At the LDA level, a 2D form of tetragonal PtZnO2 in P4/nmm, tetragonal (3 layers) shows a hole effective mass m_h* harmonically averaged over directions of 1.392 m0. According to PBEsol, a thin (11-20)-oriented layer of bismuth (about 14 Å thick, with Ge for the outermost Bi) (remark: doubtful) has a DOS within ~0.2 eV of E_F of 0.262 states/eV per atom. According to LDA, the (110) surface of γ-TiAl in P4/mmm (14.0 Å film) (remark: doubtful: it includes the strain energy of another functional's geometry) has a surface energy per unit area of 1.92 J/m². At the HSE06 level, monoclinic Sc3In2GaN6 in C2/m, monoclinic shows a calculated energy gap of 1.35 eV. At the PBE+D3(BJ) level, GaSe in P-6m2 shows a m_e* of 0.11 m0. Measurements on GaSe (hexagonal, P63/mmc) find an electron mass of 1.6 m_e (along c). According to r2SCAN+SOC, rhombohedral TlInP2 in R3m, rhombohedral (remark: doubtful: it includes the strain energy of another functional's geometry) has a ΔE_f of -0.11 eV per atom. At the LDA level, Ti-site Zr (Zr_Ti) (site 1 of 2) in rhombohedral Ti2Ni2AlSb in R3m, rhombohedral (1 in 8) (remark: doubtful: it includes the strain energy of another functional's geometry) shows an energy of substitution of -0.16 eV. According to PBE, C-site O (O_C) in Nb2CSn MAX phase (25% O) has a DOS within ~0.4 eV of E_F of 0.505 states/eV per atom. According to PBEsol+D3, Zn substituting for In in a sheet of InGa3Se4 (1 in 4) (remark: doubtful: a missing or small moment may come from starting with too little spin, or none) has a work function φ of 5.18 eV. At the r2SCAN level, orthorhombic Hf4Zr2AlGa in Pmm2, orthorhombic shows a volume per atom of 20.7 A^3/atom. At the PBE level, Al-site Hg (Hg_Al) (next to 1 As and 3 Sb) in trigonal Al3Sb2As in P3m1, trigonal (1 in 12) shows a lattice parameter along the a axis of 4.281 Å, a c of 10.64 Å, an average distance from the impurity site to the 4 nearest atoms of 2.756 Å and a per-atom volume change ΔV/V_0 of 1.085 %. At the r2SCAN+D3(BJ)-ATM+SOC level, a 2D form of β-indium monoselenide in P63/mmc, hexagonal (2 layers) shows an ionization energy of 5.90 eV.